Compound	Symmetry	System	Method	Result
GaAlN2	P3m1	+0.8% biaxial strain in the (0001) plane	DFT-PBEsol	direction-averaged hole mass m$_{h}$ (harmonic mean) 0.695 m₀; strain energy 1.832 meV/atom; mean in-plane stress σ$_{∥}$ (positive = tensile) 3.444 GPa
Nb2CIn MAX phase	P63/mmc	-	DFT-r2SCAN	ΔH$_{f}$ -0.55 eV/atom
Mg$_{3}$WS$_{6}$	Fm$\bar{3}$m, No. 225	-	DFT-r2SCAN	density of states within about 0.2 eV of the Fermi energy 0.446 states/eV per atom
Au$_{3}$Al	Pm$\bar{3}$m, No. 221	lattice fixed to that of Au$_{3}$Mg	DFT-PBEsol	⟨d$_{NN}$⟩ 2.881 Å; ⟨d⟩ from the Al site to its 12 NNs 2.881 Å